Simulation summary

Q: What does r2SCAN shifted to the HSE06 gap give for Ca2LuBiO6 (space group P21/c)?
A: The onset of direct absorption at 1 per μm is 3.98 eV, the calculated onset above band gap is 0.24 eV, the onset of direct absorption at 10 per μm is 4.19 eV, the direct absorption at 589 nm is 0.00 per μm and the efficiency of an ideal solar cell 0.5 μm thick by direct absorption is 0.0 %.